Calculated properties

| Crystal | Symmetry | Theory | Result |
|---|---|---|---|
| HfO<sub>12</sub>Sr<sub>4</sub>Ti<sub>3</sub> | Cmmm | r2SCAN | energy above hull 22 meV/atom; cohesive energy 6.57 eV/atom; density 5.76 g/cm³; formation energy with spin-orbit coupling -3.481 eV/atom |
| Ag<sub>2</sub>BaMg | R-3m | r2SCAN | plasma frequency 4.86 eV; rms Fermi velocity 6.96 ×10⁵ m/s; resistivity times mean free path 15.9 ×10⁻¹⁶ Ω m²; lowest plasma frequency 3.41 eV; highest plasma frequency 5.45 eV; resistivity times mean free path along best axis 13.4 ×10⁻¹⁶ Ω m² |